{"compound": "BaThTe4", "space_group": "C2/m", "method": "r²SCAN+rVV10", "bulk modulus [GPa]": 41}
{"compound": "Ba3SnTa2O9", "space_group": "P-3m1", "method": "DFT-r2SCAN", "bulk modulus [GPa]": 114}
{"compound": "Mn5CrO12", "space_group": "C2/m", "method": "r²SCAN+U+rVV10", "bulk modulus [GPa]": 80}
{"compound": "Nb4Zn5", "space_group": "I4/mmm", "method": "DFT-r2SCAN", "bulk modulus [GPa]": 135}
{"compound": "Pd3Au2Al2", "space_group": "C2/m", "method": "DFT-r2SCAN", "bulk modulus [GPa]": 145}
{"compound": "Y2IrCuC", "space_group": "P4/mmm", "method": "DFT-r2SCAN", "bulk modulus [GPa]": 124}
{"compound": "Ca2MnO3", "space_group": "I4/mmm", "method": "r²SCAN+U", "bulk modulus [GPa]": 125}
{"compound": "BaNiPtAl5", "space_group": "Imm2", "method": "DFT-r2SCAN", "bulk modulus [GPa]": 75}
{"compound": "C10H14ClNO3", "space_group": "P21", "method": "r²SCAN+rVV10", "bulk modulus [GPa]": 13}
{"compound": "NbMo2B4", "space_group": "Immm", "method": "DFT-r2SCAN", "bulk modulus [GPa]": 315}
{"compound": "Mg2PdZn", "space_group": "P4/mmm", "method": "DFT-r2SCAN", "bulk modulus [GPa]": 77}
{"compound": "Ag2Au6In", "space_group": "C2/m", "method": "DFT-r2SCAN", "bulk modulus [GPa]": 129}
{"compound": "Sc3Mg3Pt2Au", "space_group": "P-62m", "method": "DFT-r2SCAN", "bulk modulus [GPa]": 97}
{"compound": "TmPdAl", "space_group": "Pnma", "method": "DFT-r2SCAN", "bulk modulus [GPa]": 110}
{"compound": "MnPt6Cu", "space_group": "Fm-3m", "method": "DFT-r2SCAN", "bulk modulus [GPa]": 233}
{"compound": "PdSe", "space_group": "R3m", "method": "DFT-r2SCAN", "bulk modulus [GPa]": 102}
{"compound": "Mg3Ag2Ga4Al2", "space_group": "P-3m1", "method": "DFT-r2SCAN", "bulk modulus [GPa]": 69}
{"compound": "MgHfNiZn", "space_group": "F-43m", "method": "DFT-r2SCAN", "bulk modulus [GPa]": 116}
{"compound": "CaNi2O3(O2)", "space_group": "Pmmn", "method": "r²SCAN+U", "bulk modulus [GPa]": 100}
{"compound": "Sc6As2P3S", "space_group": "C2/m", "method": "DFT-r2SCAN", "bulk modulus [GPa]": 100}
{"compound": "NbCoB3", "space_group": "Cmcm", "method": "DFT-r2SCAN", "bulk modulus [GPa]": 302}
{"compound": "Mg2HfFeRh4", "space_group": "P4/mmm", "method": "DFT-r2SCAN", "bulk modulus [GPa]": 171}
{"compound": "NiZn15", "space_group": "P-6m2", "method": "DFT-r2SCAN", "bulk modulus [GPa]": 105}
{"compound": "AgAu5Zn4", "space_group": "P4/mmm", "method": "DFT-r2SCAN", "bulk modulus [GPa]": 133}
{"compound": "TlCdBr3", "space_group": "Pnma", "method": "r²SCAN+rVV10", "bulk modulus [GPa]": 27}
{"compound": "MgIr6Al5", "space_group": "Immm", "method": "DFT-r2SCAN", "bulk modulus [GPa]": 237}
{"compound": "TiTa2Ir3", "space_group": "Cmmm", "method": "DFT-r2SCAN", "bulk modulus [GPa]": 279}
{"compound": "V4GaGe", "space_group": "P4/mmm", "method": "DFT-r2SCAN", "bulk modulus [GPa]": 132}
{"compound": "Y3Mg8", "space_group": "R-3m", "method": "DFT-r2SCAN", "bulk modulus [GPa]": 42}
{"compound": "LaMg2NbN4", "space_group": "Pmn21", "method": "DFT-r2SCAN", "bulk modulus [GPa]": 114}
{"compound": "YAu3Zn2", "space_group": "P63/mmc", "method": "DFT-r2SCAN", "bulk modulus [GPa]": 111}
{"compound": "La2SiP4", "space_group": "P21/m", "method": "DFT-r2SCAN", "bulk modulus [GPa]": 61}